DFT results

r2SCAN meta-GGA run on Cs2RbNpO5 (space group Immm) finished: ⟨V_Bader⟩(Cs) = 34.8 Å^3, ⟨V_Bader⟩(Rb) = 27.8 Å^3, ⟨V_Bader⟩(Np) = 13.1 Å^3, ⟨V_Bader⟩(O) = 16.4 Å^3
r2SCAN+rVV10 run on Nb3ICl7 (space group P3m1) finished: ⟨V_Bader⟩(Nb) = 13.6 Å^3, ⟨V_Bader⟩(I) = 35.2 Å^3, ⟨V_Bader⟩(Cl) = 27.3 Å^3
r2SCAN meta-GGA run on Y2Au3GaAl4 (space group P-4m2) finished: ⟨V_Bader⟩(Y) = 16.5 Å^3, ⟨V_Bader⟩(Au) = 34.0 Å^3, ⟨V_Bader⟩(Ga) = 22.5 Å^3, ⟨V_Bader⟩(Al) = 8.8 Å^3
r2SCAN+rVV10 run on RbGdHgSe3 (space group Cmcm) finished: ⟨V_Bader⟩(Rb) = 28.1 Å^3, ⟨V_Bader⟩(Gd) = 17.4 Å^3, ⟨V_Bader⟩(Hg) = 24.1 Å^3, ⟨V_Bader⟩(Se) = 35.9 Å^3
r2SCAN meta-GGA run on SrLaPdAu (space group Amm2) finished: ⟨V_Bader⟩(Sr) = 19.6 Å^3, ⟨V_Bader⟩(La) = 25.1 Å^3, ⟨V_Bader⟩(Pd) = 30.9 Å^3, ⟨V_Bader⟩(Au) = 33.8 Å^3
r2SCAN meta-GGA run on BaSrPd (space group Imma) finished: ⟨V_Bader⟩(Ba) = 40.3 Å^3, ⟨V_Bader⟩(Sr) = 40.1 Å^3, ⟨V_Bader⟩(Pd) = 47.8 Å^3
r2SCAN meta-GGA run on Hf3Ir2Zn (space group P4/mmm) finished: ⟨V_Bader⟩(Hf) = 13.5 Å^3, ⟨V_Bader⟩(Ir) = 23.1 Å^3, ⟨V_Bader⟩(Zn) = 18.2 Å^3
r2SCAN meta-GGA run on Ba3PbV4O14 (space group P-1) finished: ⟨V_Bader⟩(Ba) = 23.9 Å^3, ⟨V_Bader⟩(Pb) = 22.3 Å^3, ⟨V_Bader⟩(V) = 7.6 Å^3, ⟨V_Bader⟩(O) = 16.4 Å^3
r2SCAN meta-GGA run on ScMgPt2Ga4 (space group Amm2) finished: ⟨V_Bader⟩(Sc) = 11.4 Å^3, ⟨V_Bader⟩(Mg) = 6.3 Å^3, ⟨V_Bader⟩(Pt) = 25.7 Å^3, ⟨V_Bader⟩(Ga) = 16.6 Å^3
r2SCAN meta-GGA run on HfCu (space group P4mm) finished: ⟨V_Bader⟩(Hf) = 16.6 Å^3, ⟨V_Bader⟩(Cu) = 16.4 Å^3
r2SCAN+rVV10 run on K2NaInAs2 (space group Ibam) finished: ⟨V_Bader⟩(K) = 24.1 Å^3, ⟨V_Bader⟩(Na) = 10.0 Å^3, ⟨V_Bader⟩(In) = 22.3 Å^3, ⟨V_Bader⟩(As) = 45.8 Å^3
r2SCAN meta-GGA run on ScZrTiAl (space group P4/nmm) finished: ⟨V_Bader⟩(Sc) = 14.5 Å^3, ⟨V_Bader⟩(Zr) = 23.9 Å^3, ⟨V_Bader⟩(Ti) = 14.8 Å^3, ⟨V_Bader⟩(Al) = 25.5 Å^3
r2SCAN+rVV10 run on BaSnCl6 (space group Cc) finished: ⟨V_Bader⟩(Ba) = 27.8 Å^3, ⟨V_Bader⟩(Sn) = 12.3 Å^3, ⟨V_Bader⟩(Cl) = 30.7 Å^3
r2SCAN meta-GGA run on LaY (space group Pmmn) finished: ⟨V_Bader⟩(La) = 37.5 Å^3, ⟨V_Bader⟩(Y) = 34.0 Å^3
r2SCAN meta-GGA run on SrSnO3 (space group P2_1/m) finished: ⟨V_Bader⟩(Sr) = 17.4 Å^3, ⟨V_Bader⟩(Sn) = 13.6 Å^3, ⟨V_Bader⟩(O) = 17.5 Å^3
r2SCAN+rVV10 run on RbGeSbBr6 (space group P312) finished: ⟨V_Bader⟩(Rb) = 29.6 Å^3, ⟨V_Bader⟩(Ge) = 17.7 Å^3, ⟨V_Bader⟩(Sb) = 20.6 Å^3, ⟨V_Bader⟩(Br) = 41.6 Å^3
r2SCAN meta-GGA run on Ca6PtAg (space group Amm2) finished: ⟨V_Bader⟩(Ca) = 23.4 Å^3, ⟨V_Bader⟩(Pt) = 57.2 Å^3, ⟨V_Bader⟩(Ag) = 62.4 Å^3
r2SCAN+rVV10 run on ZnV2Te4 (space group I4_1/amd) finished: ⟨V_Bader⟩(Zn) = 16.8 Å^3, ⟨V_Bader⟩(V) = 12.2 Å^3, ⟨V_Bader⟩(Te) = 35.6 Å^3
r2SCAN+rVV10 run on NbNi2Se3 (space group P2_1/m) finished: ⟨V_Bader⟩(Ni) = 11.9 Å^3, ⟨V_Bader⟩(Nb) = 13.2 Å^3, ⟨V_Bader⟩(Se) = 26.1 Å^3
r2SCAN meta-GGA run on Ru6PdP4 (space group P-6m2) finished: ⟨V_Bader⟩(Ru) = 13.7 Å^3, ⟨V_Bader⟩(Pd) = 15.8 Å^3, ⟨V_Bader⟩(P) = 12.5 Å^3
r2SCAN meta-GGA run on Ti5VZn2 (space group I4/mmm) finished: ⟨V_Bader⟩(Ti) = 14.2 Å^3, ⟨V_Bader⟩(V) = 20.7 Å^3, ⟨V_Bader⟩(Zn) = 18.6 Å^3
r2SCAN meta-GGA run on CsAgC2 (space group P4_2/mmc) finished: ⟨V_Bader⟩(Cs) = 42.2 Å^3, ⟨V_Bader⟩(Ag) = 36.4 Å^3, ⟨V_Bader⟩(C) = 18.9 Å^3
r2SCAN meta-GGA run on Y2Mn2Co15 (space group R-3m) finished: ⟨V_Bader⟩(Y) = 14.1 Å^3, ⟨V_Bader⟩(Mn) = 11.4 Å^3, ⟨V_Bader⟩(Co) = 12.9 Å^3
r2SCAN meta-GGA run on Ca6Al7O16 (space group I-43d) finished: ⟨V_Bader⟩(Ca) = 14.5 Å^3, ⟨V_Bader⟩(Al) = 3.6 Å^3, ⟨V_Bader⟩(O) = 19.9 Å^3